Simulation summary

Mg6Ni16P7 (Fm-3m) by r²SCAN → formation enthalpy -0.53 eV/atom
Cu₇Au₅ (C2/m, monoclinic) by r²SCAN-L → ρ_calc 13.71 g cm⁻³, total DOS at the Fermi energy 0.29 per eV per atom
KGaTi₂O₆ (Cmcm, orthorhombic) by r²SCAN+rVV10 → net magnetic moment μ 0.00 μ_B/atom
ZnAl₂GeAs₄ (P-42m, tetragonal), (101) surface plane by r²SCAN → surface energy σ 0.81 J m-2
Hf4Nb8TlSi12Sb8Te4 (Cm) by r²SCAN+rVV10 → formation enthalpy -0.57 eV/atom
TiNbRh2 (I4/mmm), (101) surface by r²SCAN → E_vac − EF 3.75 eV
Ca₅Au₂Tl₄ (Pbam, orthorhombic) by r²SCAN → ρ_calc 7.97 g cm⁻³, decomposition energy ΔEd (compound minus competing phases) 7 meV/atom, atomization energy per atom 2.93 eV/atom, total DOS at the Fermi energy 0.53 per eV per atom
Hf₂AlN MAX phase, (10-10) surface plane by r²SCAN → adsorption energy of intact H₂O (r²SCAN) -0.86 eV